DFT results

* clean cobalt (0001) surface, reaction Mo(PhEt)2 → Mo(PhEt)* + PhEt* (Mo(PhEt)2 = bis(ethylbenzene)molybdenum), 1.47 nm² cell: RPBE//r2SCAN+rVV10 (remark: r2SCAN+rVV10 missed its lab check on barriers; a structure isn't fully relaxed; from a constrained structure, not a true saddle) E$_{TS}$ − E(separated reactants) 1.22 eV
* β-Si3N4(0001) with 6.0 OH and 6.0 NH per nm², carrying the product of O-H* + Ru(dmpd)2 → O-Ru(dmpd)* + Hdmpd, reaction Ru(dmpd)* + H2 → RuH* + Hdmpd, 1.50 nm² cell, gas at 10 Pa: transition-state theory on rev-vdW-DF2//r2SCAN+rVV10 (remark: not checked against measurements; a spin crossing wasn't calculated; the precursor's own reaction is doubtful; the product can fall back, so it assumes a further step that takes 1 s; the saddle may be that of another motion; the slab has a lower form) log10 of the net rate per site in s⁻¹ at 150 °C, ignoring competing reactions -11.0, log10 of the net rate per site in s⁻¹ at 250 °C, ignoring competing reactions -11.0, log10 of the net rate per site in s⁻¹ at 350 °C, ignoring competing reactions -11.0, log10 of the net rate per site in s⁻¹ at 450 °C, ignoring competing reactions -10.5